{"formula": "Cs2Li3VO4", "sg": "Ibam", "case": "temperature: 300", "xc": "r2SCAN+U", "r2SCAN+U four-phonon scattering fraction for heat-carrying modes at 300 K [%]": 14, "r2SCAN+U BTE phonon MFP at 50% thermal conductivity accumulation at 300 K [nm]": 5.0}
{"formula": "FeO", "sg": "I-4m2", "case": "temperature: 300", "xc": "r2SCAN+U", "r2SCAN+U four-phonon scattering fraction for heat-carrying modes at 300 K [%]": 21, "r2SCAN+U BTE phonon MFP at 50% thermal conductivity accumulation at 300 K [nm]": 13.5}